{"compound": "2H-MoSe2", "space_group": "P63/mmc", "system": "interstitial P", "method": "DD-RSH-CAM", "remark": "a lower state may be missing; this method missed its lab check on levels", "FWHM at 300 K of the luminescence from electron capture by a centre of charge 0 [eV]": 0.16}
{"compound": "rutile TiO2", "space_group": "P42/mnm", "system": "interstitial Cr", "method": "DD-RSH-CAM", "remark": "a lower state may be missing; this method missed its lab check on levels", "FWHM at 300 K of the luminescence from electron capture by a centre of charge +4 [eV]": 0.72}
{"compound": "h-BN", "space_group": "P63/mmc", "system": "Sc on B's site", "method": "HSE06", "luminescence band width at 300 K for capture of a hole by the defect with charge -1 [eV]": 0.78}
{"compound": "ZnInGaO4", "space_group": "R3m", "system": "Co on Ga's site", "method": "HSE06", "remark": "this method missed its lab check on levels", "luminescence band width at 300 K for capture of a hole by the defect with charge -1 [eV]": 0.67}
{"compound": "ordered ZnSe0.25S0.75", "space_group": "P-43m", "system": "substitutional As on the Se site (As_{Se}), chemically ordered alloy", "method": "DD-RSH-CAM", "remark": "this method missed its lab check on levels", "FWHM at 300 K of the luminescence from electron capture by a centre of charge 0 [eV]": 0.41}
{"compound": "wurtzite AlN", "space_group": "P63mc", "system": "Na on Al's site", "method": "DD-RSH-CAM", "FWHM at 300 K of the luminescence from electron capture by a centre of charge -1 [eV]": 0.63}
{"compound": "MgAl2O4 spinel", "space_group": "Fd-3m", "system": "In on Mg's site", "method": "HSE06", "remark": "this method missed its lab check on levels", "luminescence band width at 300 K for capture of a hole by the defect with charge 0 [eV]": 0.78}
{"compound": "2H-WSe2", "space_group": "P6_3/mmc", "system": "N interstitial defect (N_{i})", "method": "HSE06", "remark": "a lower state may be missing; this method missed its lab check on levels", "FWHM at 300 K of the luminescence from electron capture by a centre of charge 0 [eV]": 0.17}
{"compound": "zircon-type HfSiO4", "system": "substitutional Sb on the Si site (Sb_{Si})", "method": "HSE06", "remark": "a charge may not be stable; this method missed its lab check on levels", "luminescence band width at 300 K for capture of a hole by the defect with charge 0 [eV]": 0.83}
{"compound": "MgO", "system": "substitutional As on the O site (As_{O})", "method": "HSE06", "remark": "not checked against measurements", "luminescence band width at 300 K for capture of a hole by the defect with charge -1 [eV]": 0.67}
{"compound": "ferroelectric LiNbO3", "system": "B interstitial defect (B_{i})", "method": "DD-RSH-CAM", "remark": "a lower state may be missing; a less sure level; this method missed its lab check on levels", "luminescence band width at 300 K for capture of a hole by the defect with charge +2 [eV]": 0.70}
{"compound": "AlAs", "system": "substitutional Rh on the Al site (Rh_{Al})", "method": "DD-RSH-CAM", "FWHM at 300 K of the luminescence from electron capture by a centre of charge +1 [eV]": 0.31}